Calculated properties

We ran LDA on NbMnIrAl [F-43m, no. 216] and found that its computed band gap is 0.00 eV.
We ran GW (G0W0 from HSE06) on C6H4F8N2O6 [P-1, no. 2] ((100) plane strained biaxially by -0.8%) and found that its computed band gap is 9.58 eV.
We ran r2SCAN on MgZn3SeTe3 [Amm2] and found that its computed band gap is 1.17 eV.
We ran HSE06+D3(BJ) on C14H30Cl2N4O8 [P1] (at 2 GPa) and found that its computed band gap is 6.17 eV.
When C4H5N3O2 [P1] (at 4.5 GPa) is calculated with LDA, the computed band gap is 1.90 eV.
We ran r2SCAN on Sr2FeCuO4 [C2/m, no. 12] (under 4.5 GPa pressure) and found that its computed band gap is 0.82 eV.
We ran rVV10 on C12H16Cl2AuN4O2 [P-1, no. 2] ((001) in-plane biaxial strain of +1.6%, no out-of-plane cell relaxation) and found that its computed band gap is 0.00 eV.
When NiAs-type NbS [P6_3/mmc, no. 194] (uniaxial strain ε = +1.5% along [1-100]) is calculated with PBEsol, the computed band gap is 0.00 eV.
We ran r2SCAN on MgCo4Ga3 [R-3m, no. 166] and found that its computed band gap is 0.00 eV.
We ran LDA on CdAlPS [R3m, no. 160] and found that its computed band gap is 1.78 eV.
When ordered ScTa0.5Nb0.5O4 [P2, no. 3] is calculated with HSE06, the computed band gap is 5.31 eV.
When beta-SnSe ((001) plane strained biaxially by -3%) is calculated with HSE06, the computed band gap is 0.39 eV. Measurements on unstrained SnSe (Pnma) find a band gap of 0.9 eV (indirect).
We ran r2SCAN on Hf2SnS5Te [P3m1, no. 156] and found that its computed band gap is 0.00 eV.
When CdSnO3 [R-3, no. 148] (under 10 GPa pressure) is calculated with vdW-DF2, the computed band gap is 0.97 eV. When CdSnO3 (ilmenite, R-3) at ambient pressure is measured, the band gap is 3.07 eV.
We ran HSE06 on Cu4Ag3In3Sn2 [R3m, no. 160] and found that its computed band gap is 0.00 eV.
We ran HSE06 on Ga3Al2N2As3 [Cm] and found that its computed band gap is 0.00 eV.